formula & space group & case & theory & remark & result \\
\hline
PtZnLa$_{2}$O$_{6}$ & No. 14 & - & vdW-DF & doubtful: it includes the strain energy of another functional's geometry & E$_{form}$ -2.38 eV per atom \\
tetragonal sodium cobalt oxide Na$_3$CoO$_2$(100) surface & P4$_2$/mnm, tetragonal & film thickness 13.9 Å & DFT (PBEsol) & - & total magnetic moment per atom 0.33 Bohr magnetons per atom \\
V4GaC2 & Cmcm & Cd substituting for Ga, 1 in 6 & HSE06 hybrid DFT & - & mean density of states in a window of roughly ±0.4 eV centred on E$_{F}$ 0.420 states/eV per atom \\
CuTeSe(110) surface & No. 198 & film 8.9 angstroms in thickness & DFT-LDA & - & mean density of states in a window of roughly ±0.2 eV centred on E$_{F}$ 0.520 states/eV per atom \\
MgCN2 & I-42d & (110) surface, 12.6 Å film & r2SCAN meta-GGA & doubtful: the cells may differ in a second way, such as a distortion that only some of them made, so their differences needn't come from the stated change & VBM depth below vacuum 6.59 eV \\
In$_{3}$NiMg$_{3}$Ge$_{2}$ & No. 157 & - & DFT (PBEsol) & - & mean density of states in a window of roughly ±0.4 eV centred on E$_{F}$ 0.341 states/eV per atom \\
LaRh2P2 & P4/nmm & - & r²SCAN+SOC & - & E$_{form}$ -1.23 eV per atom \\
Sn$_{3}$Ta$_{2}$Se$_{10}$ & No. 2 & point defect V$_{\mathrm{Ta}}^{0}$, 30 atoms per supercell & rVV10 & - & mean density of states in a window of roughly ±0.4 eV centred on E$_{F}$ 0.356 states/eV per atom \\
Ga$_{3}$Pd$_{2}$Ca & No. 191 & point defect Al$_{\mathrm{Ga}}$, substituted fraction x = 1/18 & DFT (PBEsol) & - & substitution energy E$_{sub}$ -0.18 eV \\
ZrHfN$_{2}$ & No. 187 & - & r2SCAN meta-GGA & - & E$_{form}$ -1.96 eV per atom \\
Nb$_{4}$BaO$_{6}$ & No. 123 & - & DFT (PBEsol) & - & volume per atom 12.9 Å^3/atom \\
H$_{2}$CuSeO$_{5}$ & No. 2 & point defect V$_{\mathrm{H}}^{0}$ (site 2 of 2), 36 atoms per supercell, pure elements as reference & DFT (PBEsol) & doubtful & E$_{form}$ 2.36 eV \\
Rh$_{2}$MnTi(110) surface & No. 123 & film 6.5 angstroms in thickness & DFT (PBEsol) & - & mean density of states in a window of roughly ±0.2 eV centred on E$_{F}$ 0.782 states/eV per atom; maximum local spin moment 3.899 μ_B \\
Fe$_{5}$Ti$_{4}$Zr(110) surface & No. 123 & film 6.3 angstroms in thickness & r2SCAN meta-GGA & doubtful & mean nearest-neighbour (NN) spacing 2.560 Å; distance between the top and bottom atomic planes of the slab 4.941 Å; shortest nearest-neighbor distance 2.527 Å \\
Ir$_{6}$YGe$_{3}$Si & No. 187 & point defect Ir$_{\mathrm{i}}^{0}$, 33 atoms per supercell & LAK & - & mean density of states in a window of roughly ±0.4 eV centred on E$_{F}$ 0.340 states/eV per atom \\
Mo$_{2}$VTiO$_{10}$ & No. 75 & - & HSE06 hybrid DFT & doubtful & calculated largest E$_{g}$ near the Fermi energy 2.647 eV \\
Rh3In3Ga & R-3m & - & DFT (PBEsol) & - & single-crystal elastic constant C33 250.3 GPa; single-crystal elastic constant C44 38.33 GPa; ν (Hill average) 0.368 \\
Pt$_{3}$RhSb$_{8}$ & No. 148 & point defect V$_{\mathrm{Sb}}^{0}$ (next to 3 Pt and 1 Sb), 24 atoms per supercell, pure elements as reference & WC & - & E$_{form}$ 2.94 eV \\
IrCo6Ni5 & Cmmm & neutral Ni vacancy (site 3 of 3), 36-atom cell & r2SCAN meta-GGA & - & mean density of states in a window of roughly ±0.4 eV centred on E$_{F}$ 0.864 states/eV per atom; spin polarization around the Fermi energy -65.00 %; total magnetic moment per cell 47.34 μ_B; maximum local spin moment 2.059 μ_B \\
Pt$_{2}$YMg$_{4}$ & No. 136 & point defect Mg$_{\mathrm{Y}}^{0}$, 28 atoms per supercell, pure elements as reference & r2SCAN meta-GGA & - & E$_{form}$ 1.33 eV \\
SnO & P212121 & (010) surface, 10.9 Å film & r²SCAN+D3(BJ)-ATM & - & surface formation energy 0.64 J m⁻² \\
Pb$_{4}$MgS$_{2}$Se$_{3}$ & No. 8 & point defect In$_{\mathrm{Pb}}$ (site 4 of 4), substituted fraction x = 1/12 & HSE06 hybrid DFT & - & calculated largest E$_{g}$ near the Fermi energy 0.702 eV; calculated occupied-unoccupied gap 0.000 eV \\
AgRu$_{5}$Sc$_{6}$(001) surface & No. 71 & film 20.2 angstroms in thickness & WC & - & WF 3.67 eV \\
Zr4TiIn3 & I4/mmm & (100) surface, 10.8 Å film & HSE03 & - & WF 3.82 eV \\
Au2In & I4/mcm & (101) surface, 11.4 Å film & r2SCAN meta-GGA & - & WF 4.61 eV \\
LiSrCrF6 & P312 & - & MS-B86bl & - & maximum local spin moment 2.856 μ_B \\
CaLaO4 & Cm & (010) surface, 8.0 Å film & DFT-LDA & doubtful: it includes the strain energy of another functional's geometry & surface formation energy 0.91 J m⁻² \\
Zn$_{2}$Cd$_{3}$MgO$_{6}$ & No. 8 & - & RS-DDH & - & calculated largest E$_{g}$ near the Fermi energy 2.194 eV; calculated occupied-unoccupied gap 2.194 eV \\
K2CdSiTe4 & - & (100) film, about 13 Å thick (on the ordered crystal's own axes), with Se for the outermost Te & DFT-LDA & - & VBM depth below vacuum 5.30 eV \\
ZnPt$_{2}$Rh & No. 65 & point defect V$_{\mathrm{Zn}}^{0}$, 32 atoms per supercell, pure elements as reference & DFT (PBEsol) & - & E$_{form}$ 1.88 eV \\
AlZnMg & No. 189 & - & DFT (PBEsol) & - & bulk modulus B 66 GPa \\
ScHfP2 & I41/amd & - & PET-OMat-S (machine-learned potential) & - & volume per atom 18.2 Å^3/atom \\